{"compound": "NaMnAs", "space_group": "P4/nmm", "system": "substrate: InP(001)", "method": "r2SCAN+rVV10", "misfit strain for the best simple lattice match to InP(001) [%]": 0.2, "misfit strain for the best symmetry-preserving match to InP(001) [%]": 0.2, "misfit strain for the best simple symmetry-preserving match to InP(001) [%]": 0.2, "minimum matching area on InP(001) within 2% lattice mismatch [Å²]": 17}